Computed values

We ran r2SCAN on Cd substituting for Au (5-fold site) in Sr2Au3Ga4Bi (C222) (1 in 9) and found that its electronic density of states near the Fermi level (within about 0.4 eV) is 0.349 states/eV per atom.

We ran GFN1-xTB (tight binding) on P(Se) (site 7 of 7) in Pt3Se7TeZr (P3m1, no. 156) (1 of 21 replaced) (remark: doubtful: it relaxed to a cell whose proportions differ from the given one's by over 8%) and found that its electronic density of states near the Fermi level (within about 0.4 eV) is 0.647 states/eV per atom.

We ran HISS on a neutral La vacancy (site 1 of 2) in BaLa5S8 (I-4) (28-atom cell) (remark: doubtful: the cell, or its vacuum, may be too small for this result) and found that its electronic density of states near the Fermi level (within about 0.4 eV) is 0.422 states/eV per atom.

We ran revTPSS on Sr2CuO3 (distrontium cuprate) (Immm, no. 71) and found that its electronic density of states near the Fermi level (within about 0.4 eV) is 0.137 states/eV per atom.

In experiments on NpSb (Fm-3m), the ordered moment is 2.5 μB (NaCl type, for Np). We ran PBEsol on NaCl-type neptunium antimonide and found that its electronic density of states near the Fermi level (within about 0.4 eV) is 3.515 states/eV per atom, its electron spin polarization in an energy window around EF is 94.87 % and its maximum local spin moment is 3.617 μ_B.

When V(Ir)× (site 2 of 3) in In3Ir5 (Cmmm, no. 65) (calculated in a cell of 32 atoms) is calculated with r2SCAN+SOC, the electronic density of states near the Fermi level (within about 0.4 eV) is 0.814 states/eV per atom.

When P(Ti)× in IrPTi (Pnma, no. 62) (calculated in a cell of 24 atoms) is calculated with BLYP, the electronic density of states near the Fermi level (within about 0.4 eV) is 0.433 states/eV per atom.

When Al2W5 (R-3m) is calculated with LDA, the electronic density of states near the Fermi level (within about 0.4 eV) is 0.732 states/eV per atom.

We ran r2SCAN on In(Si) in A15 trimolybdenum silicide (with 12.5% indium) and found that its electronic density of states near the Fermi level (within about 0.4 eV) is 0.470 states/eV per atom.

When C(i)× in AuC2SnZr4 (P-6m2, no. 187) (calculated in a cell of 32 atoms) is calculated with PBEsol, the electronic density of states near the Fermi level (within about 0.4 eV) is 0.447 states/eV per atom.

We ran PBEsol on Pb substituting for Al (site 3 of 3) in RuAl6 (Cmcm) (1 in 24) and found that its electronic density of states near the Fermi level (within about 0.4 eV) is 0.304 states/eV per atom.

When Sr2IrCoSi2 (P-4m2) is calculated with LDA, the electronic density of states near the Fermi level (within about 0.4 eV) is 0.555 states/eV per atom.